Simulation summary

Task: estimate the ωB97X-D3(BJ) result for the transition state of the gas-phase reaction Ru(acac)2(CO) + cyclo[NHSiH2NHSiH2] → RuH(cyclo[NSiH2NHSiH2])(acac)2(CO) (singlet path; second reactant: a molecular model of a silazane ring of two Si; surface modeled: silicon nitride; acac: acetylacetonate).
Answer: r_H–N (breaking bond) 2.30 angstrom, Mayer bond order of the scissile hydrogen–nitrogen bond 0.00, d(Ru–H) of the forming bond 1.51 angstrom, Mayer bond order of the forming Ru-H bond 0.89, d(Ru–N) of the forming bond 2.03 angstrom and Mayer bond order of the forming Ru-N bond 0.66